Computed values

Formula & Symmetry & Case & Method & Remark & Result \\
\hline
FeIr6W & P4/mmm & neutral vacant tungsten site (Vac_W), supercell of 32 atoms & HSE06 & - & electronic DOS in a window of about ±0.4 eV centered on the Fermi energy 0.583 states/eV per atom; total magnetic moment per cell 0.001 μB; maximum local spin moment 3.714 μB \\
MgSnTi2 & P4/mmm & lead incorporated on the magnesium sublattice (Pb_Mg), 12.5% Pb doping & r²SCAN & - & electronic DOS in a window of about ±0.4 eV centered on the Fermi energy 0.870 states/eV per atom \\
Ni2Te3V & P2_1/m & - & r²SCAN & - & electronic DOS in a window of about ±0.4 eV centered on the Fermi energy 0.594 states/eV per atom \\
Ba5V5O14 & P-3m1 & Br substituting for O (2-fold site), 1 in 14 & TM & doubtful & electronic DOS in a window of about ±0.4 eV centered on the Fermi energy 0.380 states/eV per atom; DOS spin polarization near EF 23.01 %; total magnetic moment per cell 3.239 μB; maximum local spin moment 1.989 μB \\
AlHfNi & P-62m & - & WC & - & electronic DOS in a window of about ±0.4 eV centered on the Fermi energy 0.474 states/eV per atom \\
CuPd9Zr2 & P4/mmm & - & HSE12 & - & electronic DOS in a window of about ±0.4 eV centered on the Fermi energy 0.333 states/eV per atom \\
Al8CuRhTi2 & P4/mmm & silicon incorporated on the aluminum sublattice (Si_Al) (next to 5 Al, 2 Rh and 2 Ti), 1 in every 16 substituted & r²SCAN+SOC & - & electronic DOS in a window of about ±0.4 eV centered on the Fermi energy 0.445 states/eV per atom \\
AgBi4Pd3Sr2 & P-4m2 & neutral oxygen interstitial (O_i), supercell of 30 atoms & PBEsol & - & electronic DOS in a window of about ±0.4 eV centered on the Fermi energy 0.425 states/eV per atom \\